Calculated properties

triclinic Al8C2O3S5 (space group P1, no. 1) by GGA-PBEsol (remark: doubtful: the cell and its end members may not have kept one structure) => ΔE_mix vs. Cmc21 Al4CO4 and Cmc21 Al4CS4 62.30 meV/atom